First-principles data

non-crystalline InGaZnO4, In atom (bonded to 4 O and 1 H; to 5 O without the defect; 2.01 Å from the defect) at an O vacancy holding one H (charge +1; as H on metal; the missing O was bonded to 1 In and 2 Zn; nearest metals Zn at 2.0 Å, In at 2.1 Å, Zn at 2.3 Å, Ga at 2.8 Å and Ga at 3.0 Å) by r2SCAN (remark: not checked against measurements; a learned potential made the glass; without the cell's charged background, about 0.2 eV higher per unit of positive charge; with the core hole its sign may differ) → In 1s binding energy shift in the initial-state approximation, relative to the In mean in the pristine film 0.60 eV, initial-state contribution to the In 1s binding energy shift, referenced to the same atom with no defect present 0.48 eV